Compound, Symmetry, Case, Theory, Remark, Result
beta-Si3N4, -, "C substituting for Si complexed with C substituting for N, most stable geometry for each charge state", DD-r²SCAN, not checked against measurements, "E(-/3-) - E_VBM 5.35 eV; ∂(ε(-1/-3) − E_VBM)/∂P 20 meV/GPa; shift per unit pressure of the (-1/-3) trap depth measured from the conduction band edge, E_C − E_T -6 meV/GPa"
the reaction Si3H8* → SiH3SiHSiH3* + H* on Si-terminated NiSi2(111) precovered with 1.7 PF3 per nm², -, 1.15 nm² cell, RPBE//rev-vdW-DF2, an adsorbed state may be short-lived, activation energy of the reverse reaction from the separately adsorbed products 1.56 eV
"threefold-coordinated Ge atom with one dangling bond and three Ge neighbours, near the interface between Al2O3 and Ge(001)", -, "0.6 Å into the Ge from interface 2, the lower (001) face of Ge against Al2O3, total charge 0, reaction: among the atoms of Ge• + HCl, a step that breaks O-Al, Al-Cl, O-H and Al-Cl and forms Ge-Cl, Ge-H and Al-O", r²SCAN+rVV10 + transition-state theory with a kT/h prefactor, "one path at one site in one model; a more direct path may be much lower; more than one step, with one saddle converged; not checked against measurements", "log10(k_forward [s⁻¹]), ZPE included, at 125 °C -20.7; log10(k_forward [s⁻¹]), ZPE included, at 400 °C -6.7; base-10 logarithm of the reverse rate constant (s⁻¹) including zero-point energy at 125 °C 3.9; base-10 logarithm of the reverse rate constant (s⁻¹) including zero-point energy at 400 °C 7.8"
m-HfO2, -, "Sn substituting for Hf complexed with C substituting for O, 3-coordinate O site, mean O–Hf bond length 2.08 Å, spin-only moments 0 μB (charge +2) and 1 μB (charge +1), charge +2 in a higher-lying local minimum", DFT (r2SCAN), a lower electronic state was found; one charge is never the lowest (negative U); such values missed their lab check, "lattice relaxation energy in charge state +2, starting from the relaxed structure of charge state +1 1.16 eV; Huang–Rhys factor on the q = +2 potential energy surface, starting from the q = +1 structure 34; effective vibrational energy ħΩ of the charge +2 state along the +2/+1 configuration coordinate 29 meV; lattice relaxation energy in charge state +1, starting from the relaxed structure of charge state +2 1.35 eV; Huang–Rhys factor on the q = +1 potential energy surface, starting from the q = +2 structure 40; effective vibrational energy ħΩ of the charge +1 state along the +2/+1 configuration coordinate 29 meV"
reaction CH3CH(CH3)NC(CH3)NC(CH3)CH3* → CH3CH(CH3)NC(CH3)N* + CH3CCH3* on Al/Cu-terminated θ-CuAl2(101), -, -, rev-vdW-DF2, this method missed its lab check, "E_TS − E_IS, with the adsorbed reactant as initial state 0.96 eV; E_TS − E(gas-phase reactant) -1.30 eV"
H2PO4⁻-induced Si–N scission of Si(OSiH3)2(NH2)-NHSiH3 (SiON cluster model) in water, -, "3 extra explicit H2O, [etchant] = 1 M, associative pathway", r²SCAN-D4/SMD//B3LYP-D4, "this method missed its lab check; the change with temperature is unreliable; probably overstates the barrier, as another protonated group would leave first; ωB97M-V's Si-N barriers are far below those from measured etch rates", log10(k_Eyring/s⁻¹) per bond at 80 °C with 1 mol/L etchant 6.0; log10(k_Eyring/s⁻¹) per bond at 160 °C with 1 mol/L etchant 5.3
monoclinic ZrO2, -, "Ni substituting for Zr, total magnetic moment 2 μB for q = -2 and 1 μB for q = -3", HISS, "the carrier changes its orbital on the way; one vibration describes it poorly; such barriers missed their lab check, and real ones can be far lower", "classical electron-capture energy barrier from the crossing of the configuration-coordinate curves, initial charge -2 0.37 eV"
near-interfacial H_i defect in the a-Al2O3/single-layer MoS2 heterostructure, -, "0.1 Å inside 1L MoS2 from interface #2, 1 O neighbours at charge +1, 1 Al neighbours at charge -1", r²SCAN+rVV10, one site in one model; includes a wider rearrangement of the stack; not converged with the cell's size; its depth differs with its charge; the same calculation in HSE06 missed its lab check, "disproportionation energy U_eff for 2 D^q → D^(q+1) + D^(q−1), q = 0 -3.43 eV"
gaseous LaCl3(thf), -, name: trichloro(tetrahydrofuran)lanthanum, binary-encounter-Bethe (BEB) theory on G0W0 levels//ωB97X-D3(BJ), not checked against measurements, maximum of the total ionization cross section σ_ion(E) for electron collisions 27.9 Å²; electron energy E_max at peak ionization cross section 71 eV
alpha-cristobalite SiO2 (101) surface carrying 4.9 × 10¹⁴ single silanols/cm², -, "band of the bend of CH bonded to two C and Ru (mixed with the C-C stretch of CH bonded to two C and Ru; the highest in wavenumber of 6 such; 2 modes per cell) at the reacting site before the step O-Ru(C5H5)(CO)2* + H2O → O-Ru(OH)(CO)2* + CpH (earlier: RuCpEt(CO)2 binds at O-H and loses Et as C2H6), cell area 1.6 nm²", DFT-PBEsol, not checked against measurements, surface-normal component of the infrared intensity per cell 7.0 km/mol
Al7BN8, "Cm, #8", "Pd substituting for Al, ordered alloy, Wyckoff position 4b coordinated by 4 N atoms at 1.90 Å on average, using elemental reservoirs", hybrid DFT (HSE06), a hybrid suits this metal reservoir poorly; not checked against measurements, formation energy with the Fermi level at midgap 6.37 eV; equilibrium charge state for a mid-gap Fermi level -1 e; defect formation energy at the valence band maximum (q = +3) 3.37 eV; defect formation energy at the valence band maximum (q = +2) 4.06 eV; defect formation energy at the valence band maximum (q = 0) 6.63 eV; defect formation energy at the valence band maximum (q = -1) 8.89 eV
clean Cu(111), -, "C atom (bonded to 3 H and O; one of 3 alike) of intact adsorbed SiPh(OMe)3, at a coverage of 0.67/nm²", r²SCAN ΔSCF on r²SCAN+rVV10 geometries, not checked against measurements, "core-level C 1s binding-energy shift (relative to C bonded to 3 H and O in gaseous SiPh(OMe)3, after adding the adsorbate-free surface's work function) -0.61 eV; initial-state part of the C 1s shift (relative to C bonded to 3 H and O in gaseous SiPh(OMe)3, after adding the adsorbate-free surface's work function) 1.50 eV; final-state (screening) part of the C 1s shift (relative to C bonded to 3 H and O in gaseous SiPh(OMe)3, after adding the adsorbate-free surface's work function) -2.11 eV"
MoOCl* → MoO* + Cl* on Si-terminated Mo3Si(110) with 14.8 Si/nm² preadsorbed, -, surface cell area 1.35 nm², harmonic transition-state theory on RPBE//rev-vdW-DF2, an adsorbed state may be short-lived; the layer has a lower arrangement that the search missed; the surface itself rearranges, log10 k_f(200 °C) in s⁻¹ 8.0; log10 k_f(300 °C) in s⁻¹ 8.7; log10 k_f(400 °C) in s⁻¹ 9.3
α-Al2O3, "R-3c, #167", "Ga substituting for Al complexed with F substituting for O, charge 0, spin 1/2, about C1 symmetry, nucleus: O with 3 Al at 1.81 to 1.93 Å and 1 Ga at 2.25 Å, 2.25 Å from the atom with the most spin", DD-PBE0 on HSE06 geometries, this charge is never the stable one, isotropic part of the ¹⁷O hyperfine tensor -76.9 MHz; uniaxial hyperfine constant b of the oxygen-17 nucleus (A∥ = a + 2b) -9.37 MHz; ¹⁷O quadrupole coupling constant 2.49 MHz; Voronoi spin population of the atom 0.064 electrons
a Si vacancy near the interface of Al2O3 on Si(001), -, "8.6 Å into the Si from interface 2, the lower (001) face of Si against Al2O3, at a site bonded to 4 Si", hybrid DFT (HSE06), one site in one model, "net magnetic moment (spin only) in charge state -1 1 Bohr magnetons; minimum Si–Si distance across the vacancy (q = -1) 2.73 Å; largest atomic Hirshfeld spin population, on Si, charge state -1 0.44 Bohr magnetons"
hexagonal La2O3, "P-3m1, #164", "Y substituting for La complexed with F substituting for O, most stable geometry for each charge state", DFT (r2SCAN), not checked against measurements, "relaxation volume in charge state +1 with the Fermi level at the valence band maximum -4.1 Å3; relaxation volume for q = +1, E_F at the CBM -3.8 Å3; ∂E^f/∂ε_biax, (001) plane, tensile ε > 0, q = +1, E_F = VBM 58 meV/%; rate of change of the formation energy with uniaxial-stress tensile strain along [100], q = +1, Fermi energy at the valence band edge, lowest value over orientations 7 meV/%; max. dE_f/dε over orientations (uniaxial stress ∥ [100], tensile ε > 0, q = +1, E_F = E_VBM) 19 meV/%"
amorphous Ga-Zn oxide (Ga:Zn = 1:2), -, O atom (of those within 4 Å) whose 1s level changes most at an O vacancy holding one H (charge -1; with two electrons trapped on metals), DFT (r2SCAN), such values missed their lab check; a learned potential made the glass; some sites may ionize in a larger cell; some sites include a lasting rearrangement of the glass; most sites are probably less stable than at charge +1, "average absolute quadrupolar coupling constant C_Q of O-17, 6 sites bonded to 4 Zn 1.86 MHz"
Nb, "Im-3m, #229", "sheared along [001] on (110), cell otherwise free to relax", DFT (r2SCAN), the structure may change to another form before the highest stress, volume strain ε_V under 3% applied shear strain 0.0 %; volume strain ε_V under 3.5% applied shear strain 0.0 %; volume strain ε_V under 7% applied shear strain 0.1 %; volume strain ε_V under 10.5% applied shear strain 0.3 %; volume strain ε_V under 14% applied shear strain 0.4 %; volume strain ε_V under 17.5% applied shear strain 0.6 %
"(2×1)-O phase on Mo(110), with half a monolayer of O in threefold hollow sites", -, "one impact of a neutral 50 eV Ar atom, θ_in = 0°, aimed 0.1 Å from the topmost atom, here O, along a line 0.10 Å from O 1.1 Å above the top and 1.65 Å from Mo in the top level, surface at 0 K", RPBE on r²SCAN geometries, "not checked against measurements; one trajectory, not a mean", residual energy change ΔE (relaxed slab and departed species at rest minus unperturbed slab and free projectile) 4.08 eV
β-Ga2O3, "C2/m, #12", "Hg substituting for Ga, charge 0, spin 1/2, on the Ga site with 6 O at a mean 2.00 Å, about C1 symmetry, nucleus: Ga with 6 O at 1.94 to 2.04 Å, 3.13 Å from the atom with the most spin", hybrid DFT (HSE06), -, ⁶⁹Ga quadrupole coupling constant -6.69 MHz; η_Q 0.58; Voronoi spin population of the atom -0.001 electrons; l = 0 projected spin population in the atom's PAW sphere -0.001 electrons; PAW-sphere p spin population of the atom -0.002 electrons; d contribution to the site's PAW-sphere spin magnetisation 0.001 electrons
bare Al(111), -, "ordered monolayer of the carboxylic acid C7H5F9O2 (R-COOH → RCOO* + ½ H2, R = 1H,1H,2H,2H-perfluorohexyl), 2.42 molecules per nm², 1 per cell", rev-vdW-DF2, this kind of calculation missed its lab check, "SAM thickness (uncoated surface's top atom to molecules' top atom, H atoms excluded) 8.3 Å"
bond cleavage in HCOOH* yielding HCOO* and H* on the (211) facet of Ir after preadsorption of 1.6 C5H4Et per nm², -, surface cell area 1.82 nm², optB88-vdW//rev-vdW-DF2, the same calculation in rev-vdW-DF2 missed its lab check on clean surfaces' barriers; any barrier to entering the layer is left out, E_TS − E(gas-phase reactant) -1.01 eV
amorphous In-Ga-Zn oxide (In:Ga:Zn = 10:1:1), -, "O atom (neighbours Ga at 1.82 Å (which has 4 O), In at 2.08 Å (4 O), In at 2.17 Å (5 O); 2.42 Å from the defect) at an O vacancy (charge +2; the missing O was bonded to 3 In and 1 Ga; nearest metals Ga at 2.2 Å, In at 2.3 Å, In at 2.8 Å and Ga at 3.9 Å), 1 eV broadening, energy scale calibrated to ZnO's measured peak", r²SCAN with a full core hole, such values missed their lab check; a learned potential made the glass; includes a lasting rearrangement of the glass, leading-edge position of the O K-edge XAS at σ_abs = 0.25 Mb 531.75 eV; intensity-weighted mean energy of the O K-edge absorption (528–548 eV) 538.30 eV; O K-edge XANES peak energy (peak 1 of 2) 534.1 eV; O K-edge absorption peak energy (2nd of 2 peaks) 536.1 eV
InGaZnO4, "P2/m, #10", "Mn substituting for Ga, Ga and Zn ordered in rows, charge -1, spin 5/2, about Cs symmetry, nucleus: O with 2 Zn at 1.93 Å, 1 Ga at 2.01 Å and 1 Mn at 2.06 Å, 2.06 Å from the atom with the most spin", r²SCAN on HSE06 geometries, in a test radical the isotropic part was over 25% off the all-electron value, isotropic part of the ¹⁷O hyperfine tensor -9.99 MHz; uniaxial hyperfine constant b of the oxygen-17 nucleus (A∥ = a + 2b) -1.01 MHz